DFT results

| Formula | Symmetry | Case | Functional | Remark | Result |
|---|---|---|---|---|---|
| Ag1 Au3 Ga4 Y2 | P-4m2 | - | r²SCAN | - | density of states within about 0.4 eV of the Fermi energy 0.428 states/eV per atom |
| As1 Te2 Y3 | P-3m1 | Sc replacing Y (next to 3 As and 3 Te), 1 in 12 | HSE06 | - | density of states within about 0.4 eV of the Fermi energy 0.427 states/eV per atom |
| Al1 Ge1 V6 | Pm-3 | As replacing Ge, 1 in 4 | PBEsol | - | density of states within about 0.4 eV of the Fermi energy 1.336 states/eV per atom; spin polarization P close to the Fermi level -3.27 %; total spin magnetic moment of the cell 2.528 μ_B; highest spin magnetic moment among all atomic sites 0.084 μ_B |
| C5 Mo1 Si3 W1 | R3m | Ge replacing C (next to 1 Mo and 3 Si), 1 in 20 | WC | doubtful: the average over energy may be far from the value at the Fermi level itself, and can even change the other way | density of states within about 0.4 eV of the Fermi energy 0.382 states/eV per atom |